Computed values

When monoclinic Hf0.5Zr0.5O2, space group P21/c, doped with gadolinium (6.25% of cation sites) and containing 1.56% compensating oxygen vacancies (clamped to the polar phase's (001) plane at +3% biaxial strain, in its own lowest orientation, one quasi-random Hf15Zr15Gd2O63 cell) is calculated with r²SCAN+rVV10, the Bader charge of Gd (average) is 2.20 e, the Bader charge of Hf (average) is 2.72 e, the Bader charge of Zr (average) is 2.68 e and the Bader charge of O (average) is -1.36 e.
When monoclinic ZrO2, space group P21/c, doped with gadolinium (6.25% of cation sites) and containing 1.56% compensating oxygen vacancies (clamped to the polar phase's (111) plane at +2% biaxial strain, in its own lowest orientation, one quasi-random Zr30Gd2O63 cell) is calculated with r²SCAN+rVV10, the Bader charge of Gd (average) is 2.20 e, the Bader charge of Zr (average) is 2.67 e and the Bader charge of O (average) is -1.34 e.
We ran r²SCAN+rVV10 on P42/nmc tetragonal HfO2:(Gd,F), Gd on 3.12% of cation sites, F on 1.56% of anion sites (stress-free, one quasi-random Hf31GdO63F cell) and found that its Bader charge of Gd (average) is 2.23 e, its Bader charge of Hf (average) is 2.74 e, its Bader charge of O (average) is -1.37 e and its Bader charge of F (average) is -0.82 e.
When tetragonal (P42/nmc) HfO2 with Gd on 6.25% of the cation sites and compensating vacancies on 1.56% of the O sites (clamped to the polar phase's (001) plane at +3% biaxial strain, in its own lowest orientation, one quasi-random Hf30Gd2O63 cell) is calculated with r²SCAN+rVV10 (remark: the tetragonal cell is distorted, and is tetragonal only on average), the Bader charge of Gd (average) is 2.23 e, the Bader charge of Hf (average) is 2.72 e and the Bader charge of O (average) is -1.37 e.
When tetragonal (P42/nmc) HfO2 with Gd on 6.25% of the cation sites and Nb on 6.25% of the cation sites (stress-free, one quasi-random Hf28Gd2Nb2O64 cell) is calculated with r²SCAN+rVV10 (remark: the tetragonal cell is distorted, and is tetragonal only on average), the Bader charge of Gd (average) is 2.22 e, the Bader charge of Hf (average) is 2.74 e, the Bader charge of Nb (average) is 2.84 e and the Bader charge of O (average) is -1.36 e.
We ran r²SCAN+rVV10 on antipolar Pbca ZrO2 co-doped with 3.12% Gd and 3.12% Ga on the cation sublattice and charge-compensated by 1.56% vacancies on the O sublattice (stress-free, one quasi-random Zr30GdGaO63 cell) and found that its Bader charge of Gd (average) is 2.21 e, its Bader charge of Zr (average) is 2.69 e, its Bader charge of Ga (average) is 2.00 e and its Bader charge of O (average) is -1.35 e.
We ran r²SCAN+rVV10 on monoclinic ZrO2 of space group P21/c doped with Gd at a 6.25% cation-site fraction and F at a 3.12% anion-site fraction (stress-free, one quasi-random Zr30Gd2O62F2 cell) and found that its Bader charge of Gd (average) is 2.21 e, its Bader charge of Zr (average) is 2.68 e, its Bader charge of O (average) is -1.34 e and its Bader charge of F (average) is -0.80 e.
We ran r²SCAN+rVV10 on (Gd, Ta)-codoped t-Hf0.5Zr0.5O2 (P42/nmc) with dopants on 12.5% and 12.5% of cation sites, respectively (stress-free, one quasi-random Hf12Zr12Gd4Ta4O64 cell) and found that its Bader charge of Gd (average) is 2.23 e, its Bader charge of Hf (average) is 2.74 e, its Bader charge of Zr (average) is 2.70 e, its Bader charge of Ta (average) is 3.00 e and its Bader charge of O (average) is -1.35 e.
When Gd,Nb-codoped polar orthorhombic ZrO2 (Pca2₁) with 3.12% Gd and 3.12% Nb on the cation sites (stress-free, one quasi-random Zr30GdNbO64 cell) is calculated with r²SCAN+rVV10, the Bader charge of Gd (average) is 2.21 e, the Bader charge of Zr (average) is 2.69 e, the Bader charge of Nb (average) is 2.88 e and the Bader charge of O (average) is -1.34 e.
We ran r²SCAN+rVV10 on monoclinic ZrO2 of space group P21/c doped with Gd (6.25% of cation sites) and Sc (6.25% of cation sites), compensated by vacancies on 3.12% of O sites (stress-free, one quasi-random Zr28Gd2Sc2O62 cell) and found that its Bader charge of Gd (average) is 2.21 e, its Bader charge of Zr (average) is 2.68 e, its Bader charge of Sc (average) is 2.11 e and its Bader charge of O (average) is -1.35 e.
We ran r²SCAN+rVV10 on antipolar Pbca Hf0.5Zr0.5O2 co-doped with 6.25% Gd and 3.12% Ge on the cation sublattice and charge-compensated by 1.56% vacancies on the O sublattice (stress-free, one quasi-random Zr15Hf14Gd2GeO63 cell) and found that its Bader charge of Gd (average) is 2.21 e, its Bader charge of Hf (average) is 2.72 e, its Bader charge of Zr (average) is 2.69 e, its Bader charge of Ge (average) is 2.53 e and its Bader charge of O (average) is -1.35 e.
We ran r²SCAN+rVV10 on antipolar Pbca-ZrO2 with 6.25% of the host cations replaced by gadolinium and 1.56% of the oxygen sites left vacant to compensate (stress-free, one quasi-random Zr30Gd2O63 cell) and found that its Bader charge of Gd (average) is 2.19 e, its Bader charge of Zr (average) is 2.69 e and its Bader charge of O (average) is -1.35 e.
We ran r²SCAN+rVV10 on Gd-doped tetragonal (P42/nmc) ZrO2 with Gd on 18.8% of cation sites and compensating vacancies on 4.69% of O sites (stress-free, one quasi-random Zr26Gd6O61 cell) (remark: nearer to cubic than to tetragonal) and found that its Bader charge of Gd (average) is 2.22 e, its Bader charge of Zr (average) is 2.69 e and its Bader charge of O (average) is -1.36 e.
When monoclinic Hf0.5Zr0.5O2, space group P21/c, doped with gadolinium (6.25% of cation sites) and containing 1.56% compensating oxygen vacancies (stress-free, one quasi-random Hf15Zr15Gd2O63 cell) is calculated with r²SCAN+rVV10, the Bader charge of Gd (average) is 2.20 e, the Bader charge of Hf (average) is 2.72 e, the Bader charge of Zr (average) is 2.68 e and the Bader charge of O (average) is -1.35 e.
When ZrO2 in the polar orthorhombic Pca2_1 structure with Gd replacing 12.5% and Ti replacing 6.25% of the cations, charge-balanced by vacancies on 3.12% of the O sites (stress-free, one quasi-random Zr26Gd4Ti2O62 cell) is calculated with r²SCAN+rVV10 (remark: the polar phase is strongly distorted), the Bader charge of Gd (average) is 2.21 e, the Bader charge of Zr (average) is 2.68 e, the Bader charge of Ti (average) is 2.33 e and the Bader charge of O (average) is -1.34 e.
We ran r²SCAN+rVV10 on gadolinium and tantalum co-doped HfO2, antipolar orthorhombic phase (Pbca), at 3.12% and 3.12% of cation sites, respectively (stress-free, one quasi-random Hf30GdTaO64 cell) and found that its Bader charge of Gd (average) is 2.21 e, its Bader charge of Hf (average) is 2.73 e, its Bader charge of Ta (average) is 3.04 e and its Bader charge of O (average) is -1.36 e.
When HfO2 in the polar orthorhombic Pca2_1 structure with Gd replacing 6.25% and Sc replacing 6.25% of the cations, charge-balanced by vacancies on 3.12% of the O sites (stress-free, one quasi-random Hf28Gd2Sc2O62 cell) is calculated with r²SCAN+rVV10, the Bader charge of Gd (average) is 2.20 e, the Bader charge of Hf (average) is 2.72 e, the Bader charge of Sc (average) is 2.12 e and the Bader charge of O (average) is -1.37 e.
When Hf0.5Zr0.5O2 in the polar orthorhombic Pca2_1 structure with Gd replacing 3.12% and Sc replacing 3.12% of the cations, charge-balanced by vacancies on 1.56% of the O sites (stress-free, one quasi-random Hf15Zr15GdScO63 cell) is calculated with r²SCAN+rVV10, the Bader charge of Gd (average) is 2.18 e, the Bader charge of Hf (average) is 2.73 e, the Bader charge of Zr (average) is 2.69 e, the Bader charge of Sc (average) is 2.14 e and the Bader charge of O (average) is -1.36 e.
When antipolar Pbca Hf0.5Zr0.5O2 co-doped with 6.25% Gd and 6.25% Ga on the cation sublattice and charge-compensated by 3.12% vacancies on the O sublattice (stress-free, one quasi-random Hf14Zr14Gd2Ga2O62 cell) is calculated with r²SCAN+rVV10, the Bader charge of Gd (average) is 2.21 e, the Bader charge of Hf (average) is 2.72 e, the Bader charge of Zr (average) is 2.68 e, the Bader charge of Ga (average) is 2.00 e and the Bader charge of O (average) is -1.35 e.
We ran r²SCAN+rVV10 on Hf0.5Zr0.5O2 in the polar orthorhombic Pca2_1 structure with Gd replacing 6.25% and Sc replacing 6.25% of the cations, charge-balanced by vacancies on 3.12% of the O sites (stress-free, one quasi-random Hf14Zr14Gd2Sc2O62 cell) (remark: the polar phase is strongly distorted) and found that its Bader charge of Gd (average) is 2.22 e, its Bader charge of Hf (average) is 2.72 e, its Bader charge of Zr (average) is 2.68 e, its Bader charge of Sc (average) is 2.13 e and its Bader charge of O (average) is -1.36 e.
When Gd,Nb-codoped polar orthorhombic HfO2 (Pca2₁) with 12.5% Gd and 12.5% Nb on the cation sites (stress-free, one quasi-random Hf24Gd4Nb4O64 cell) is calculated with r²SCAN+rVV10, the Bader charge of Gd (average) is 2.20 e, the Bader charge of Hf (average) is 2.73 e, the Bader charge of Nb (average) is 2.87 e and the Bader charge of O (average) is -1.34 e.
We ran r²SCAN+rVV10 on polar orthorhombic (Pca21) Hf0.5Zr0.5O2 with Gd on 6.25% of the cation sites, Ti on 3.12% of the cation sites and compensating vacancies on 1.56% of the O sites (stress-free, one quasi-random Zr15Hf14Gd2TiO63 cell) and found that its Bader charge of Gd (average) is 2.21 e, its Bader charge of Hf (average) is 2.73 e, its Bader charge of Zr (average) is 2.69 e, its Bader charge of Ti (average) is 2.32 e and its Bader charge of O (average) is -1.35 e.
We ran r²SCAN+rVV10 on tetragonal (P42/nmc) ZrO2 with Gd on 12.5% of the cation sites and Ta on 12.5% of the cation sites (stress-free, one quasi-random Zr24Gd4Ta4O64 cell) and found that its Bader charge of Gd (average) is 2.23 e, its Bader charge of Zr (average) is 2.70 e, its Bader charge of Ta (average) is 2.99 e and its Bader charge of O (average) is -1.34 e.
When (Gd, Ta)-codoped t-HfO2 (P42/nmc) with dopants on 6.25% and 6.25% of cation sites, respectively (stress-free, one quasi-random Hf28Gd2Ta2O64 cell) is calculated with r²SCAN+rVV10 (remark: the tetragonal cell is distorted, and is tetragonal only on average), the Bader charge of Gd (average) is 2.22 e, the Bader charge of Hf (average) is 2.74 e, the Bader charge of Ta (average) is 3.02 e and the Bader charge of O (average) is -1.36 e.
When HfO2 in the polar orthorhombic Pca2_1 structure with Gd replacing 12.5% and Ce replacing 6.25% of the cations, charge-balanced by vacancies on 3.12% of the O sites (stress-free, one quasi-random Hf26Gd4Ce2O62 cell) is calculated with r²SCAN+rVV10 (remark: the polar phase is strongly distorted), the Bader charge of Gd (average) is 2.20 e, the Bader charge of Hf (average) is 2.73 e, the Bader charge of Ce (average) is 2.41 e and the Bader charge of O (average) is -1.36 e.
When gadolinium and tantalum co-doped Hf0.5Zr0.5O2, antipolar orthorhombic phase (Pbca), at 6.25% and 6.25% of cation sites, respectively (stress-free, one quasi-random Hf14Zr14Gd2Ta2O64 cell) is calculated with r²SCAN+rVV10, the Bader charge of Gd (average) is 2.21 e, the Bader charge of Hf (average) is 2.73 e, the Bader charge of Zr (average) is 2.69 e, the Bader charge of Ta (average) is 3.04 e and the Bader charge of O (average) is -1.35 e.
We ran r²SCAN+rVV10 on polar orthorhombic (Pca21) Hf0.5Zr0.5O2 with Gd on 12.5% of the cation sites, Ge on 6.25% of the cation sites and compensating vacancies on 3.12% of the O sites (stress-free, one quasi-random Hf13Zr13Gd4Ge2O62 cell) and found that its Bader charge of Gd (average) is 2.21 e, its Bader charge of Hf (average) is 2.72 e, its Bader charge of Zr (average) is 2.68 e, its Bader charge of Ge (average) is 2.48 e and its Bader charge of O (average) is -1.36 e.
When t-phase (P42/nmc) ZrO2 with Gd and Ge dopants on 6.25% and 3.12% of the cation sites and compensating vacancies on 1.56% of the O sublattice (stress-free, one quasi-random Zr29Gd2GeO63 cell) is calculated with r²SCAN+rVV10, the Bader charge of Gd (average) is 2.23 e, the Bader charge of Zr (average) is 2.69 e, the Bader charge of Ge (average) is 2.49 e and the Bader charge of O (average) is -1.35 e.
We ran r²SCAN+rVV10 on monoclinic ZrO2 of space group P21/c doped with Gd (6.25% of cation sites) and Ti (3.12% of cation sites), compensated by vacancies on 1.56% of O sites (stress-free, one quasi-random Zr29Gd2TiO63 cell) and found that its Bader charge of Gd (average) is 2.20 e, its Bader charge of Zr (average) is 2.68 e, its Bader charge of Ti (average) is 2.31 e and its Bader charge of O (average) is -1.34 e.
We ran r²SCAN+rVV10 on Hf0.5Zr0.5O2 in the polar orthorhombic Pca2_1 structure with Gd replacing 12.5% and Ce replacing 6.25% of the cations, charge-balanced by vacancies on 3.12% of the O sites (stress-free, one quasi-random Hf13Zr13Gd4Ce2O62 cell) (remark: the polar phase is strongly distorted; a more distorted form of the stress-free polar phase is lower) and found that its Bader charge of Gd (average) is 2.22 e, its Bader charge of Hf (average) is 2.72 e, its Bader charge of Zr (average) is 2.68 e, its Bader charge of Ce (average) is 2.41 e and its Bader charge of O (average) is -1.35 e.
When Gd-doped tetragonal (P42/nmc) ZrO2 with Gd on 12.5% of cation sites and compensating vacancies on 3.12% of O sites (stress-free, one quasi-random Zr28Gd4O62 cell) is calculated with r²SCAN+rVV10, the Bader charge of Gd (average) is 2.22 e, the Bader charge of Zr (average) is 2.69 e and the Bader charge of O (average) is -1.36 e.
We ran r²SCAN+rVV10 on Gd,Ta:Hf0.5Zr0.5O2, orthorhombic Pbcn, 3.12% Gd + 3.12% Ta on cation sites (stress-free, one quasi-random Hf15Zr15GdTaO64 cell) and found that its Bader charge of Gd (average) is 2.23 e, its Bader charge of Hf (average) is 2.74 e, its Bader charge of Zr (average) is 2.70 e, its Bader charge of Ta (average) is 3.05 e and its Bader charge of O (average) is -1.36 e.